DFT results

At the r2SCAN level, BaIrV<sub>2</sub>O<sub>8</sub> in P-3 shows an energy above the ground-state hull of 59 meV atom⁻¹, a cohesive energy (E<sub>coh</sub>) of 5.75 eV/atom, a mass density of 5.26 g/cm^3 and a DFT+SOC formation energy of -2.326 eV/atom.
At the r2SCAN level, KCa(CO3)2 in C2/c shows a K 3p PDOS per atom integrated over occupied states of 6.0, a band center ε_3p − E<sub>F</sub> of occupied K states of -11.36 eV, a C 2p PDOS per atom integrated over occupied states of 1.3, a band center ε_2p − E<sub>F</sub> of occupied C states of -5.93 eV, an O 2p PDOS per atom integrated over occupied states of 4.8 and a band center ε_2p − E<sub>F</sub> of occupied O states of -3.18 eV.